Relaxed structures from a DFT study of a regular Si-O bond near the interface of SiO2 on 4H-SiC(11-20)

They can include metastable forms and reference structures, such as a clean host or a free molecule. Learned potentials proposed many of the starting structures, and made any amorphous part.

A reaction's end (C80H6O57Si106), relaxed in r2SCAN:
249
Lattice="10.6618 0 0 0 10.0772 0 0.455 0.5969 26.1351" pbc="T T T"
C 8.104 2.12 0.519
Si 2.804 0.162 0.617
C 2.823 2.085 0.583
C 6.419 9.525 0.612
Si 8.12 0.218 0.709
Si 4.571 5.195 0.716
C 4.551 7.084 0.657
C 10.05 7.228 0.737
Si 6.343 7.63 0.658
Si 1.02 2.64 0.766
Si 6.33 2.731 0.764
C 0.933 4.537 0.774
C 6.336 4.603 0.81
Si 9.92 5.359 0.78
C 1.086 9.52 0.752
Si 1.175 7.676 0.884
Si 9.02 2.736 2.133
Si 0.126 0.178 2.221
Si 5.448 0.157 2.158
Si 3.697 2.675 2.182
C 3.684 4.559 2.236
C 7.269 7.114 2.217
Si 3.719 7.719 2.247
Si 9.046 7.778 2.23
C 3.674 9.623 2.192
C 9.014 9.665 2.225
C 5.461 2.045 2.254
C 0.119 2.062 2.259
C 9.027 4.627 2.264
Si 1.911 5.169 2.284
Si 7.248 5.23 2.303
C 1.982 7.04 2.368
Si 2.8 0.173 3.745
C 2.793 2.066 3.737
C 8.133 2.094 3.717
C 6.356 9.622 3.721
Si 8.127 0.201 3.755
Si 1.012 2.686 3.791
Si 6.35 2.688 3.779
C 1.016 4.568 3.814
C 6.348 4.579 3.809
Si 4.577 5.206 3.779
Si 9.909 5.219 3.802
C 4.611 7.106 3.772
C 9.914 7.121 3.78
Si 1.035 7.726 3.82
Si 6.378 7.738 3.761
C 1.027 9.615 3.761
Si 0.132 0.174 5.306
Si 5.463 0.173 5.282
C 0.127 2.065 5.323
C 5.463 2.066 5.312
Si 3.684 2.689 5.29
Si 9.016 2.699 5.289
C 3.687 4.579 5.315
C 9.018 4.586 5.327
Si 1.912 5.209 5.336
Si 7.241 5.214 5.332
C 1.921 7.105 5.346
C 7.252 7.111 5.307
Si 3.699 7.73 5.307
Si 9.023 7.74 5.314
C 3.688 9.619 5.29
C 9.012 9.631 5.297
Si 2.798 0.173 6.835
Si 8.127 0.178 6.838
C 2.794 2.067 6.832
C 8.125 2.072 6.835
C 4.583 7.106 6.841
Si 6.358 7.733 6.842
C 1.019 9.621 6.849
C 6.35 9.621 6.83
Si 1.016 2.692 6.861
Si 6.348 2.692 6.853
C 1.022 4.58 6.87
C 6.352 4.581 6.864
Si 4.577 5.211 6.853
Si 9.909 5.215 6.859
C 9.912 7.112 6.852
Si 1.027 7.733 6.868
C 5.457 2.068 8.392
C 10.787 2.071 8.405
Si 3.679 2.69 8.376
Si 9.011 2.695 8.384
C 3.688 4.579 8.39
C 9.019 4.584 8.391
Si 1.913 5.212 8.404
Si 7.244 5.214 8.395
C 1.917 7.108 8.399
C 7.248 7.109 8.38
Si 3.693 7.73 8.376
Si 9.023 7.735 8.387
C 3.683 9.618 8.377
C 9.012 9.624 8.38
Si 5.459 10.251 8.377
Si 10.789 10.254 8.39
C 2.785 2.063 9.905
C 8.118 2.071 9.924
Si 6.341 2.692 9.938
C 1.026 4.582 9.944
C 6.357 4.581 9.935
Si 4.581 5.208 9.928
Si 9.913 5.214 9.923
C 4.588 7.102 9.902
C 9.919 7.109 9.921
Si 1.029 7.735 9.933
Si 6.363 7.733 9.915
C 1.01 9.626 9.933
C 6.343 9.622 9.919
Si 2.789 10.247 9.919
Si 8.121 10.252 9.919
Si 1.011 2.694 9.951
Si 3.665 2.684 11.439
C 7.276 7.109 11.444
Si 3.7 7.717 11.432
C 5.441 2.071 11.483
C 10.77 2.085 11.514
Si 9 2.696 11.463
C 3.692 4.567 11.465
C 9.031 4.584 11.456
Si 1.926 5.214 11.48
Si 7.253 5.212 11.466
C 1.925 7.109 11.463
Si 9.047 7.74 11.461
C 3.675 9.608 11.459
C 9.004 9.627 11.456
Si 5.439 10.256 11.459
Si 10.779 10.263 11.478
C 2.733 2.039 12.92
C 4.644 7.04 12.905
C 8.08 2.052 12.995
Si 6.326 2.692 13.042
C 6.373 4.575 13.021
Si 4.592 5.163 13.011
Si 9.945 5.236 12.972
C 9.949 7.119 13.007
Si 1.069 7.748 13.016
Si 6.379 7.743 12.956
C 0.995 9.625 13.016
C 6.301 9.634 12.992
Si 2.762 10.237 12.996
Si 8.08 10.232 12.99
Si 1.014 2.729 13.067
C 1.077 4.626 13.053
Si 3.563 2.597 14.447
Si 8.968 2.736 14.444
Si 3.853 7.684 14.406
C 9.029 4.616 14.478
Si 7.28 5.305 14.499
C 2.07 7.21 14.537
C 7.256 7.164 14.503
Si 9.014 7.709 14.531
C 3.717 9.525 14.488
C 8.983 9.564 14.472
Si 10.693 10.222 14.52
C 5.352 2.042 14.572
C 10.713 2.041 14.592
C 3.719 4.501 14.6
Si 1.985 5.331 14.604
Si 5.445 10.224 14.588
H 8.49 9.94 15.377
H 2.864 2.082 15.64
O 4.754 7.263 15.742
O 0.944 5.065 15.826
O 3.055 9.479 15.816
O 6.196 9.466 15.845
O 5.466 2.694 15.887
O 6.431 5.009 15.864
Si 9.998 5.32 15.916
O 9.69 6.931 15.858
O 0.556 9.468 15.873
O 8.437 2.344 15.964
O 0.325 2.438 16.001
Si 4.985 4.286 16
Si 6.292 7.817 15.979
Si 1.779 8.407 15.969
Si 9.667 2.812 16.948
O 9.575 4.433 17.218
O 4.363 4.612 17.442
O 6.943 7.475 17.431
O 1.655 7.598 17.353
H 1.445 4.235 18.157
O 9.655 2.066 18.346
H 1.648 3.547 18.346
Si 7.177 8.105 18.92
Si 4.561 4.277 19.002
Si 1.741 7.789 18.953
O 8.623 8.852 18.971
O 3.319 8.039 19.207
O 5.875 9.045 19.151
O 3.993 2.819 19.318
O 6.13 4.304 19.363
O 0.643 8.915 19.358
O 3.746 10.432 19.623
O 1.414 6.471 19.846
Si 9.313 2.103 19.921
O 3.775 5.337 19.909
Si 4.423 9.014 19.856
Si 9.844 9.197 20.003
O 7.764 2.433 20.184
O 7.206 7.065 20.151
Si 3.311 1.729 20.264
O 1.714 1.946 20.27
O 9.692 0.65 20.466
O 10.179 3.196 20.731
Si 6.877 3.684 20.662
Si 2.48 5.694 20.801
Si 1 2.96 21.309
O 7.747 4.851 21.343
O 1.773 4.376 21.391
O 9.735 8.388 21.388
O 4.604 8.632 21.414
Si 7.184 6.338 21.597
O 3.719 1.765 21.823
O 5.796 3.247 21.758
O 3.023 6.6 22.036
O 5.666 6.346 22.173
Si 4.417 7.356 22.39
Si 5.005 2.201 22.678
O 8.119 6.993 22.741
O 1.012 2.293 22.794
Si 8.997 8.345 22.818
O 5.913 0.92 22.983
O 8.003 9.575 23.127
Si 7.205 0.659 23.92
O 8.087 2.026 23.925
O 4.419 7.891 23.912
O 4.542 2.895 24.049
O 10.045 3.779 24.048
O 10.141 8.276 23.967
Si 0.86 3.133 24.165
O 2.228 4.02 24.338
O 7.593 4.562 24.433
Si 8.648 3.306 24.744
Si 3.641 3.668 25.124
Si 3.966 8.354 25.378
Si 10.306 8.982 25.404
O 6.481 10.472 25.377
O 4.318 5.099 25.529
Si 7.768 5.798 25.5
O 7.449 7.422 25.462
O 0.971 9.958 25.525
O 3.875 9.993 25.478
O 9.151 10.116 25.523
O 0.76 2.454 25.637
H 6.016 2.885 25.737
O 9.378 5.656 25.677
O 2.476 7.747 25.702
H 1.915 5.531 26.039

A reaction's end (C80H6O57Si106), relaxed in r2SCAN:
249
Lattice="10.6618 0 0 0 10.0772 0 0.455 0.5969 26.1351" pbc="T T T"
C 8.096 2.114 0.52
Si 2.8 0.159 0.617
C 2.817 2.079 0.572
C 6.412 9.516 0.606
Si 8.109 0.211 0.716
Si 1.009 2.628 0.748
Si 4.561 5.188 0.716
C 4.545 7.077 0.655
Si 6.335 7.62 0.654
Si 6.32 2.72 0.761
C 0.919 4.526 0.768
C 6.324 4.592 0.81
Si 9.91 5.351 0.786
C 10.053 7.219 0.76
C 1.087 9.514 0.764
Si 1.182 7.667 0.881
Si 9.005 2.724 2.132
Si 5.433 0.143 2.152
Si 0.113 0.165 2.223
C 0.104 2.049 2.243
C 5.446 2.031 2.247
Si 3.682 2.663 2.175
C 3.668 4.545 2.231
C 7.257 7.101 2.216
Si 3.707 7.706 2.244
Si 9.035 7.764 2.239
C 3.662 9.61 2.191
C 9.001 9.652 2.228
C 9.011 4.613 2.264
Si 1.895 5.153 2.28
Si 7.233 5.216 2.303
C 1.973 7.022 2.367
Si 2.78 0.156 3.74
C 2.771 2.048 3.727
C 8.111 2.077 3.712
C 6.336 9.605 3.717
Si 8.106 0.184 3.754
Si 0.99 2.669 3.781
Si 6.328 2.671 3.775
C 0.994 4.55 3.808
C 6.326 4.561 3.806
Si 4.555 5.188 3.776
Si 9.887 5.201 3.804
C 4.592 7.088 3.769
C 9.894 7.103 3.787
Si 1.015 7.707 3.816
Si 6.359 7.721 3.759
C 1.007 9.597 3.76
Si 0.104 0.152 5.301
Si 5.435 0.151 5.277
C 0.099 2.043 5.311
C 5.434 2.044 5.305
Si 3.655 2.667 5.282
Si 8.987 2.677 5.285
C 3.658 4.557 5.308
C 8.989 4.564 5.325
Si 1.884 5.186 5.332
Si 7.213 5.192 5.332
C 1.893 7.082 5.341
C 7.224 7.089 5.308
Si 3.671 7.708 5.299
Si 8.995 7.718 5.315
C 3.66 9.597 5.285
C 8.984 9.609 5.296
C 2.759 2.041 6.821
C 8.09 2.046 6.828
Si 6.312 2.666 6.849
Si 4.542 5.185 6.847
C 4.548 7.079 6.831
Si 6.322 7.707 6.841
C 0.984 9.595 6.842
C 6.315 9.595 6.827
Si 2.762 10.225 6.827
Si 8.091 10.23 6.834
Si 0.981 2.666 6.852
C 0.986 4.554 6.862
C 6.317 4.556 6.861
Si 9.873 5.189 6.858
C 9.876 7.086 6.851
Si 0.991 7.707 6.86
C 5.416 2.038 8.386
C 10.745 2.041 8.393
Si 3.638 2.659 8.366
Si 8.969 2.665 8.379
C 3.646 4.548 8.38
C 8.977 4.553 8.386
Si 1.871 5.182 8.397
Si 7.202 5.184 8.396
C 1.873 7.078 8.39
C 7.204 7.079 8.385
Si 3.649 7.7 8.358
Si 8.978 7.705 8.383
C 3.641 9.588 8.369
C 8.969 9.594 8.376
Si 5.417 10.22 8.373
Si 10.746 10.225 8.381
C 2.738 2.028 9.893
C 8.07 2.037 9.917
Si 0.964 2.661 9.94
Si 6.295 2.658 9.935
C 0.978 4.548 9.934
C 6.31 4.548 9.933
Si 4.533 5.173 9.918
Si 9.864 5.18 9.919
C 4.537 7.067 9.874
C 9.864 7.075 9.917
Si 0.975 7.7 9.92
Si 6.309 7.697 9.922
C 0.961 9.592 9.922
C 6.294 9.587 9.918
Si 2.74 10.214 9.909
Si 8.07 10.219 9.913
Si 3.614 2.643 11.428
C 1.863 7.071 11.448
Si 3.643 7.678 11.391
C 8.947 9.591 11.45
C 5.393 2.032 11.481
C 10.716 2.048 11.5
Si 8.947 2.658 11.46
C 3.64 4.523 11.452
C 8.977 4.544 11.451
Si 1.873 5.176 11.47
Si 7.2 5.176 11.47
C 7.21 7.073 11.466
Si 8.975 7.703 11.451
C 3.621 9.569 11.452
Si 5.389 10.215 11.46
Si 10.721 10.228 11.461
C 4.584 6.987 12.836
C 2.674 1.997 12.905
C 8.029 2.01 12.998
Si 6.274 2.65 13.045
C 6.326 4.54 13.028
C 1.018 4.583 13.039
Si 4.542 5.117 12.994
Si 9.883 5.194 12.966
C 9.855 7.076 12.987
Si 0.966 7.707 12.986
Si 6.31 7.699 13
C 0.927 9.585 12.994
C 6.25 9.586 12.998
Si 2.694 10.195 12.986
Si 8.028 10.189 12.99
Si 0.957 2.688 13.053
Si 3.705 7.619 14.275
Si 3.505 2.55 14.432
Si 8.915 2.693 14.451
C 8.979 4.573 14.482
Si 7.224 5.264 14.524
C 1.929 7.163 14.491
Si 8.955 7.658 14.536
C 3.656 9.457 14.472
C 8.931 9.516 14.473
Si 10.639 10.183 14.503
C 5.287 1.977 14.559
C 10.661 1.999 14.582
C 3.671 4.46 14.59
Si 1.925 5.279 14.584
C 7.163 7.133 14.6
Si 5.381 10.154 14.58
H 4.373 7.051 15.428
H 8.448 9.904 15.378
H 2.799 2.032 15.62
O 0.924 4.988 15.832
O 9.711 6.875 15.813
O 3.059 9.343 15.826
O 5.386 2.61 15.885
O 6.389 4.905 15.872
Si 9.979 5.261 15.911
Si 1.717 8.349 15.947
O 6.088 9.433 15.872
O 0.542 9.457 15.852
O 8.402 2.294 15.978
O 0.287 2.378 15.993
Si 4.934 4.207 15.998
Si 6.502 7.883 16.255
Si 9.641 2.755 16.954
O 9.557 4.379 17.219
O 5.352 7.157 17.165
H 4.496 7.579 17.277
O 4.314 4.527 17.435
O 1.642 7.607 17.375
O 7.667 7.907 17.401
O 9.661 2.026 18.364
Si 4.632 4.321 18.996
Si 1.845 7.881 18.958
Si 7.461 8.3 18.969
O 3.449 8.137 19.079
O 6.039 9.079 19.152
O 8.782 9.186 19.236
O 6.211 4.3 19.33
O 4.047 2.902 19.401
O 0.828 9.059 19.425
O 3.898 10.505 19.581
Si 4.56 9.075 19.805
O 3.898 5.452 19.865
O 1.543 6.583 19.881
Si 9.421 2.197 19.954
O 7.453 7.132 20.088
O 1.789 1.986 20.242
Si 10.083 9.402 20.165
Si 3.381 1.756 20.27
O 7.864 2.457 20.256
O 9.969 0.855 20.645
O 10.302 3.383 20.612
Si 6.93 3.705 20.661
Si 2.611 5.759 20.79
Si 1.085 3.041 21.25
O 1.925 4.417 21.342
O 7.797 4.884 21.317
O 4.647 8.697 21.372
Si 7.321 6.403 21.529
O 9.985 8.529 21.505
O 3.763 1.748 21.837
O 5.835 3.27 21.75
O 3.152 6.626 22.047
O 5.806 6.478 22.107
Si 4.524 7.429 22.369
Si 5.05 2.214 22.674
O 1.022 2.378 22.735
O 8.28 7.01 22.674
Si 9.106 8.379 22.841
O 5.969 0.936 22.971
O 8.056 9.57 23.133
Si 7.247 0.655 23.919
O 8.129 2.021 23.93
O 4.486 7.937 23.902
O 4.566 2.905 24.041
O 10.183 8.245 24.035
Si 0.867 3.161 24.137
O 10.05 3.805 24.05
O 2.241 4.033 24.328
O 7.592 4.556 24.431
Si 8.66 3.311 24.748
Si 3.648 3.666 25.113
Si 3.978 8.359 25.369
Si 10.309 8.979 25.447
O 6.494 10.467 25.365
O 4.318 5.098 25.524
Si 7.756 5.79 25.502
O 7.434 7.412 25.451
O 0.97 9.957 25.543
O 3.878 9.998 25.479
O 9.15 10.109 25.536
O 0.767 2.451 25.599
H 6.012 2.873 25.731
O 9.365 5.657 25.686
O 2.485 7.752 25.689
H 1.9 5.525 26.034

A reaction's end (C80H6O57Si106), relaxed in HSE06:
249
Lattice="10.6618 0 0 0 10.0772 0 0.455 0.5969 26.1351" pbc="T T T"
C 8.105 2.115 0.543
Si 2.8 0.152 0.633
C 2.826 2.075 0.597
C 6.417 9.52 0.621
Si 8.118 0.21 0.731
Si 4.572 5.188 0.738
C 4.55 7.076 0.669
Si 6.343 7.621 0.675
Si 1.024 2.635 0.779
Si 6.331 2.726 0.784
C 0.935 4.531 0.793
C 6.336 4.596 0.838
Si 9.923 5.353 0.804
C 10.051 7.221 0.753
C 1.079 9.514 0.76
Si 1.175 7.67 0.903
Si 9.02 2.728 2.149
Si 5.448 0.147 2.168
Si 0.127 0.171 2.232
Si 3.697 2.666 2.194
C 7.272 7.108 2.232
Si 9.047 7.771 2.244
C 3.674 9.616 2.203
C 9.015 9.658 2.241
C 5.461 2.035 2.268
C 0.119 2.055 2.27
C 3.684 4.55 2.253
C 9.027 4.62 2.283
Si 1.912 5.161 2.3
Si 7.251 5.224 2.323
Si 3.719 7.712 2.258
C 1.985 7.031 2.383
C 2.792 2.058 3.745
C 8.132 2.088 3.727
C 6.356 9.616 3.73
Si 2.8 0.167 3.753
Si 8.126 0.195 3.766
Si 1.012 2.679 3.8
Si 6.35 2.681 3.789
C 1.016 4.561 3.826
C 6.348 4.572 3.823
Si 4.578 5.199 3.79
Si 9.912 5.213 3.816
C 4.613 7.099 3.781
C 9.917 7.114 3.79
Si 1.036 7.719 3.831
Si 6.38 7.732 3.771
C 1.028 9.609 3.77
Si 0.132 0.168 5.311
Si 5.463 0.167 5.287
C 0.126 2.058 5.329
C 5.461 2.059 5.319
Si 3.683 2.683 5.295
Si 9.015 2.693 5.295
C 3.687 4.573 5.322
C 9.018 4.58 5.336
Si 1.914 5.203 5.343
Si 7.243 5.208 5.341
C 7.254 7.104 5.314
Si 3.7 7.724 5.311
Si 9.024 7.734 5.32
C 3.688 9.613 5.295
C 9.013 9.625 5.303
C 1.923 7.098 5.352
Si 2.797 0.168 6.836
Si 8.126 0.174 6.84
C 2.792 2.062 6.833
C 8.123 2.067 6.837
C 4.586 7.101 6.843
Si 6.359 7.728 6.844
C 1.02 9.616 6.85
C 6.35 9.616 6.831
Si 1.016 2.686 6.863
Si 6.347 2.687 6.855
C 1.022 4.575 6.873
C 6.352 4.576 6.868
Si 4.579 5.206 6.856
Si 9.91 5.211 6.863
C 9.915 7.107 6.854
Si 1.029 7.728 6.87
C 5.455 2.064 8.39
C 10.785 2.066 8.403
Si 3.678 2.686 8.373
Si 9.01 2.691 8.382
C 3.688 4.575 8.389
C 9.019 4.579 8.39
Si 1.915 5.208 8.403
Si 7.245 5.21 8.395
C 1.919 7.104 8.398
C 7.25 7.104 8.378
Si 3.694 7.725 8.374
Si 9.024 7.731 8.385
C 3.683 9.614 8.374
C 9.012 9.62 8.377
Si 5.458 10.247 8.373
Si 10.788 10.25 8.388
C 2.783 2.059 9.899
C 8.115 2.067 9.918
Si 1.01 2.691 9.946
Si 6.34 2.689 9.932
C 1.026 4.578 9.939
C 6.357 4.577 9.93
Si 4.582 5.205 9.923
Si 9.915 5.211 9.918
C 4.59 7.099 9.896
C 9.922 7.106 9.916
Si 1.03 7.731 9.928
Si 6.364 7.729 9.91
C 1.01 9.623 9.927
C 6.343 9.619 9.912
Si 2.788 10.244 9.912
Si 8.12 10.249 9.912
Si 3.663 2.682 11.428
C 9.03 4.582 11.447
C 7.279 7.107 11.435
Si 3.702 7.715 11.423
C 3.675 9.605 11.448
C 9.004 9.625 11.445
Si 5.438 10.254 11.446
C 5.439 2.068 11.473
C 10.768 2.083 11.505
Si 8.998 2.694 11.454
C 3.692 4.564 11.456
Si 1.927 5.212 11.471
Si 7.254 5.21 11.458
C 1.928 7.106 11.455
Si 9.048 7.738 11.451
Si 10.778 10.261 11.467
C 2.728 2.038 12.905
C 4.647 7.038 12.891
Si 6.38 7.743 12.944
C 8.077 2.05 12.983
Si 6.324 2.689 13.027
C 1.077 4.625 13.04
C 6.373 4.573 13.009
Si 4.593 5.161 12.999
Si 9.946 5.235 12.957
C 9.952 7.117 12.992
Si 1.071 7.748 13.004
C 0.995 9.624 13
C 6.3 9.633 12.977
Si 2.761 10.235 12.981
Si 8.079 10.231 12.975
Si 1.011 2.727 13.055
Si 3.564 2.599 14.425
Si 8.97 2.736 14.428
Si 3.857 7.688 14.388
C 9.028 4.616 14.46
Si 7.278 5.307 14.483
C 2.075 7.213 14.523
C 7.256 7.167 14.49
Si 9.015 7.708 14.512
C 3.71 9.53 14.476
C 8.982 9.563 14.454
Si 10.691 10.223 14.499
C 5.352 2.047 14.554
C 10.714 2.044 14.582
C 3.719 4.502 14.583
Si 1.987 5.334 14.585
Si 5.44 10.227 14.565
H 8.488 9.939 15.357
H 2.873 2.086 15.624
O 4.756 7.275 15.724
O 5.472 2.694 15.849
O 6.426 5.014 15.844
O 0.945 5.075 15.804
O 9.689 6.931 15.836
O 0.556 9.469 15.848
O 3.053 9.486 15.783
O 6.196 9.474 15.818
O 8.447 2.349 15.949
Si 10.001 5.325 15.891
Si 1.782 8.416 15.95
O 0.323 2.446 15.968
Si 4.988 4.28 15.981
Si 6.291 7.83 15.962
Si 9.675 2.823 16.925
O 9.582 4.441 17.193
O 1.667 7.628 17.344
O 4.374 4.589 17.427
O 6.934 7.505 17.42
H 1.471 4.208 18.097
O 9.669 2.091 18.328
H 1.659 3.521 18.307
Si 1.728 7.805 18.945
Si 7.162 8.12 18.914
Si 4.557 4.277 18.992
O 8.604 8.866 18.98
O 3.301 8.054 19.224
O 5.856 9.049 19.156
O 4.013 2.815 19.32
O 0.621 8.918 19.346
O 6.118 4.326 19.375
O 3.732 10.442 19.633
O 1.402 6.483 19.829
Si 9.321 2.128 19.9
O 3.747 5.333 19.878
Si 4.408 9.027 19.866
Si 9.831 9.216 19.999
O 7.196 7.073 20.136
O 7.775 2.471 20.156
Si 3.321 1.744 20.276
O 1.73 1.978 20.286
O 9.687 0.673 20.438
O 10.186 3.208 20.724
Si 6.88 3.704 20.66
Si 2.469 5.711 20.783
Si 1.001 2.987 21.315
O 7.74 4.876 21.341
O 1.757 4.408 21.395
O 9.737 8.433 21.4
O 4.59 8.654 21.424
Si 7.178 6.362 21.587
O 3.742 1.779 21.829
O 5.824 3.244 21.767
O 3.024 6.613 22.012
O 5.664 6.377 22.168
Si 4.407 7.372 22.39
Si 5.02 2.215 22.691
O 8.116 7.022 22.723
O 1.013 2.325 22.8
Si 8.998 8.367 22.826
O 5.923 0.937 23.017
O 8.005 9.59 23.153
O 4.394 7.886 23.918
Si 7.211 0.669 23.951
O 8.097 2.027 23.964
O 10.136 8.283 23.98
O 4.545 2.912 24.054
O 10.048 3.78 24.08
Si 0.864 3.143 24.182
O 2.231 4.024 24.365
O 7.599 4.558 24.466
Si 8.655 3.307 24.779
Si 3.644 3.666 25.142
Si 3.958 8.345 25.391
Si 10.303 8.977 25.422
O 6.49 10.473 25.405
Si 7.77 5.789 25.534
O 7.448 7.407 25.486
O 3.872 9.982 25.499
O 9.149 10.107 25.548
O 0.769 2.452 25.648
O 4.321 5.091 25.556
O 0.966 9.952 25.554
O 9.378 5.645 25.708
O 2.472 7.742 25.721
H 6.017 2.888 25.753
H 1.914 5.527 26.057

A reaction's end (C80H6O57Si106), relaxed in HSE06:
249
Lattice="10.6618 0 0 0 10.0772 0 0.455 0.5969 26.1351" pbc="T T T"
C 8.095 2.114 0.543
Si 2.795 0.153 0.632
C 2.818 2.074 0.584
C 6.408 9.516 0.614
Si 8.106 0.209 0.736
Si 4.561 5.186 0.735
C 4.542 7.074 0.666
Si 6.334 7.616 0.67
Si 1.012 2.628 0.759
Si 6.319 2.721 0.779
C 0.92 4.524 0.785
C 6.322 4.591 0.835
Si 9.911 5.349 0.809
C 10.053 7.217 0.775
C 1.079 9.512 0.771
Si 1.181 7.666 0.898
Si 9.004 2.721 2.147
Si 5.433 0.139 2.161
Si 0.113 0.163 2.233
Si 3.68 2.659 2.185
C 3.667 4.542 2.246
C 7.258 7.099 2.229
C 3.66 9.608 2.201
C 9.001 9.65 2.243
C 0.103 2.046 2.252
C 5.443 2.027 2.259
C 9.01 4.611 2.282
Si 1.895 5.15 2.294
Si 7.234 5.215 2.322
Si 3.707 7.704 2.253
Si 9.035 7.763 2.252
C 1.975 7.019 2.381
Si 2.778 0.154 3.747
C 2.769 2.046 3.733
C 8.109 2.075 3.721
C 6.335 9.603 3.724
Si 8.104 0.183 3.764
Si 0.988 2.667 3.788
Si 6.326 2.669 3.784
C 0.993 4.548 3.819
C 6.325 4.559 3.818
Si 4.555 5.187 3.785
Si 9.888 5.2 3.816
C 4.593 7.086 3.776
C 9.895 7.101 3.796
Si 1.014 7.706 3.825
Si 6.359 7.719 3.768
C 1.006 9.596 3.768
Si 0.102 0.151 5.304
Si 5.433 0.15 5.28
C 0.096 2.042 5.315
C 5.431 2.043 5.31
Si 3.653 2.666 5.286
Si 8.985 2.677 5.29
C 3.657 4.556 5.313
C 8.987 4.563 5.332
Si 1.884 5.186 5.337
Si 7.213 5.192 5.339
C 1.894 7.081 5.346
C 7.225 7.088 5.313
Si 3.671 7.707 5.302
Si 8.994 7.718 5.32
C 3.659 9.596 5.288
C 8.983 9.608 5.301
C 2.756 2.041 6.82
C 8.086 2.046 6.828
Si 6.31 2.666 6.85
Si 4.542 5.185 6.849
C 4.549 7.079 6.83
Si 6.322 7.707 6.842
C 0.983 9.595 6.842
C 6.313 9.595 6.827
Si 2.76 10.225 6.826
Si 8.088 10.23 6.835
Si 0.979 2.666 6.852
C 0.985 4.554 6.863
C 6.315 4.556 6.863
Si 9.873 5.19 6.86
C 9.877 7.086 6.853
Si 0.991 7.707 6.861
C 5.413 2.039 8.383
C 10.741 2.042 8.389
Si 3.635 2.66 8.362
Si 8.967 2.666 8.375
C 3.645 4.549 8.378
C 8.976 4.554 8.384
Si 1.871 5.183 8.395
Si 7.202 5.185 8.394
C 1.874 7.079 8.388
C 7.205 7.08 8.382
Si 3.649 7.701 8.354
Si 8.978 7.706 8.38
C 3.639 9.589 8.364
C 8.968 9.595 8.372
Si 5.414 10.222 8.368
Si 10.744 10.226 8.376
C 2.734 2.029 9.884
C 8.066 2.038 9.909
Si 0.961 2.663 9.934
Si 6.292 2.66 9.928
C 0.977 4.549 9.927
C 6.308 4.55 9.927
Si 4.533 5.176 9.912
Si 9.864 5.182 9.913
C 4.537 7.068 9.866
C 9.865 7.077 9.91
Si 0.975 7.703 9.913
Si 6.309 7.699 9.915
C 0.96 9.595 9.914
C 6.292 9.589 9.91
Si 2.738 10.216 9.901
Si 8.068 10.222 9.905
Si 3.611 2.646 11.416
Si 8.943 2.661 11.449
C 3.638 4.527 11.442
C 8.975 4.547 11.44
C 1.863 7.074 11.438
Si 3.642 7.681 11.379
Si 8.975 7.706 11.439
C 3.619 9.572 11.44
C 8.945 9.594 11.437
Si 5.386 10.218 11.446
Si 10.719 10.232 11.448
C 5.389 2.035 11.469
C 10.712 2.051 11.489
Si 1.872 5.179 11.46
Si 7.2 5.179 11.46
C 7.211 7.076 11.456
C 4.586 6.991 12.819
C 2.668 2.001 12.888
C 8.025 2.013 12.984
Si 0.952 2.691 13.039
Si 6.27 2.652 13.029
C 6.324 4.543 13.013
C 1.016 4.587 13.025
Si 4.541 5.121 12.981
Si 9.883 5.198 12.95
C 9.856 7.079 12.971
Si 0.966 7.712 12.971
Si 6.309 7.704 12.986
C 0.926 9.589 12.977
C 6.248 9.59 12.981
Si 2.692 10.198 12.97
Si 8.025 10.193 12.973
Si 3.705 7.627 14.255
Si 3.504 2.558 14.409
Si 8.916 2.699 14.432
C 5.285 1.986 14.541
C 8.977 4.579 14.462
Si 7.222 5.271 14.506
C 1.93 7.171 14.473
Si 8.954 7.662 14.515
C 3.647 9.466 14.457
C 8.929 9.52 14.453
Si 10.636 10.188 14.481
C 10.661 2.007 14.571
C 3.67 4.467 14.572
Si 1.925 5.288 14.564
C 7.162 7.141 14.585
Si 5.374 10.162 14.556
H 4.37 7.063 15.416
H 8.446 9.907 15.358
H 2.805 2.044 15.603
O 5.389 2.614 15.847
O 6.383 4.913 15.848
O 0.923 5.003 15.809
O 9.703 6.88 15.792
O 3.05 9.359 15.789
O 6.085 9.444 15.845
O 0.538 9.461 15.827
Si 9.98 5.271 15.886
Si 1.717 8.362 15.925
O 8.41 2.304 15.959
O 0.284 2.393 15.959
Si 4.936 4.207 15.977
Si 6.503 7.901 16.235
Si 9.647 2.772 16.928
O 5.347 7.169 17.127
O 9.562 4.392 17.192
H 4.517 7.621 17.287
O 4.326 4.511 17.42
O 1.649 7.637 17.36
O 7.656 7.943 17.391
O 9.672 2.054 18.341
Si 1.838 7.899 18.944
Si 4.628 4.324 18.984
Si 7.448 8.314 18.961
O 3.439 8.159 19.079
O 6.024 9.084 19.153
O 8.768 9.192 19.25
O 6.2 4.315 19.336
O 4.052 2.907 19.4
O 0.81 9.062 19.413
O 3.893 10.521 19.589
O 3.879 5.454 19.836
Si 4.548 9.091 19.81
Si 9.43 2.224 19.929
O 1.539 6.598 19.862
O 7.438 7.137 20.067
O 7.877 2.493 20.23
Si 10.076 9.421 20.16
Si 3.388 1.772 20.282
O 1.799 2.007 20.262
O 9.97 0.88 20.613
O 10.31 3.401 20.598
Si 6.933 3.723 20.657
Si 2.605 5.776 20.77
Si 1.085 3.067 21.253
O 1.917 4.445 21.338
O 7.786 4.909 21.314
O 4.633 8.717 21.376
Si 7.316 6.429 21.516
O 9.995 8.582 21.522
O 3.783 1.764 21.843
O 5.858 3.269 21.755
O 3.154 6.64 22.023
O 5.806 6.513 22.103
Si 4.514 7.447 22.369
O 8.281 7.046 22.646
Si 5.063 2.23 22.686
O 1.018 2.415 22.741
Si 9.109 8.405 22.847
O 5.977 0.957 23.004
O 8.057 9.588 23.158
Si 7.253 0.668 23.95
O 4.46 7.937 23.906
O 8.138 2.027 23.967
O 4.568 2.926 24.045
O 10.175 8.254 24.048
O 10.05 3.812 24.082
Si 0.869 3.176 24.153
O 2.243 4.04 24.352
O 7.596 4.556 24.464
Si 8.666 3.317 24.783
Si 3.651 3.668 25.129
Si 3.97 8.356 25.379
O 6.503 10.473 25.392
O 4.319 5.095 25.548
Si 7.757 5.786 25.534
O 7.431 7.402 25.475
Si 10.305 8.978 25.464
O 3.874 9.991 25.497
O 0.775 2.455 25.608
O 0.963 9.956 25.571
O 9.146 10.104 25.559
H 6.011 2.881 25.745
O 9.363 5.65 25.715
O 2.48 7.752 25.706
H 1.898 5.526 26.051
